Calculated properties

Li4ZrS4 (space group I-42m) | PBEsol+SOC (remark: without LO-TO splitting) | highest phonon wavenumber at q = 0 (without LO–TO splitting): 458 cm^-1
ordered Cd0.75Hg0.25S0.5Te0.5 (space group R3m, #160) | r²SCAN+rVV10 | heat of formation: -0.52 eV/atom